Calculated properties

Q: What does harmonic transition-state theory on rev-vdW-DF2 give for detachment of the CCHCHCHCH ring from Ru(cyclo[CCHCHCHCH])* on Ru(10-11), with both the ring and Ru remaining adsorbed (remark: this method missed its lab check on barriers; an adsorbate's ring lies on the surface, and has nearly left its metal)?
A: The decadic logarithm of the forward rate coefficient in s⁻¹ at 200 °C is 6.5, the decadic logarithm of the forward rate coefficient in s⁻¹ at 300 °C is 7.7 and the decadic logarithm of the forward rate coefficient in s⁻¹ at 400 °C is 8.6.

Q: What does ωB97M-V//ωB97X-D3(BJ) give for the Hf(N(CH3)2)3(SiH3) + SiH3N(CH3)2 product channel of the gas-phase Hf(N(CH3)2)4 + Si2H6 reaction?
A: The Eckart tunneling correction factor for the highest transition state at 100 °C is 1, the Eckart tunneling correction factor for the highest transition state at 200 °C is 1, the Eckart tunneling correction factor for the highest transition state at 300 °C is 1 and the Eckart tunneling correction factor for the highest transition state at 400 °C is 1.

Q: What does DD-r²SCAN give for the complex formed by an interstitial H atom and a Sn substitutional on Si in quartz (SiO2) (P3_221) (net spin moment: 1 μB for charge 0, 0 μB for charge -1) (remark: it has rearranged away from the named sites)?
A: The configuration-coordinate difference ΔQ between the q = 0 and q = -1 equilibrium geometries is 8.42 amu^½ Å and the maximum atomic displacement between charge states 0 and -1 is 0.56 Å.

Task: estimate the harmonic transition-state theory on rev-vdW-DF2 result for SiH3Cl* → SiH2Cl* + H* on TaSi2(10-12), Si-terminated, 7.9 CH3 nm⁻² precoverage (1.53 nm² surface supercell) (remark: this method missed its lab check on clean surfaces' barriers; the surface itself rearranges; an adsorbed state may be short-lived; it may split as it lands; the layer has a lower arrangement that the search missed).
Answer: decadic logarithm of the forward rate coefficient in s⁻¹ at 200 °C 12.5, decadic logarithm of the forward rate coefficient in s⁻¹ at 300 °C 12.6 and decadic logarithm of the forward rate coefficient in s⁻¹ at 400 °C 12.7